Computed values

## Lu2Te3 (Fddd), (001) surface, 12.6 Å film
r2SCAN results
ionization energy: 5.3 eV

## orthorhombic CdPb2S3 (#44), (100) face, t_film = 10.6 Å
rev-vdW-DF2 results
ionization energy: 4.7 eV

## monoclinic CuCsAs (#12), (010) face, t_film = 6.2 Å
HSE06 results
remark: doubtful: this k-mesh is coarse for a metal
ionization energy: 3.2 eV

## rhombohedral Zr2NaAsTe2 (#166), (11-20) face, t_film = 4.0 Å
HSE06 results
remark: doubtful: this k-mesh is coarse for a metal
ionization energy: 4.3 eV